First-principles data

With harmonic transition-state theory on rev-vdW-DF2, we obtain for N2* dissociation to 2 N* on Ru(0001) pre-covered with 11.8 O atoms/nm² (1.02 nm² cell) (remark: this method missed its lab check on clean surfaces' barriers) a log10(k_f/s⁻¹) at 200 °C of -20.6, a log10(k_f/s⁻¹) at 300 °C of -15.0, a log10(k_f/s⁻¹) at 400 °C of -11.0, a log10 of the reverse rate constant in s⁻¹ at 300 °C, per site at unit coverages of -6.8 and a log10 of the reactive uptake coefficient at 300 °C, excluding site blocking by the layer of -28.3.
Calculations on MoOF4* + Zn* → MoOF3* + ZnF* on Mo(110) with harmonic transition-state theory on optB88-vdW//rev-vdW-DF2 (remark: the same calculation in rev-vdW-DF2 missed its lab check on barriers; only an estimate, as no saddle converged; further bonds break past the saddle) yield a log10 of the forward rate coefficient in s⁻¹ per surface site at 200 °C, for unit coverages of the reactants of 9.1, a log10 of the forward rate coefficient in s⁻¹ per surface site at 300 °C, for unit coverages of the reactants of 10.0, a log10 of the forward rate coefficient in s⁻¹ per surface site at 400 °C, for unit coverages of the reactants of 10.6 and a log10 of the reverse rate constant in s⁻¹ at 300 °C, per site at unit coverages of 6.6.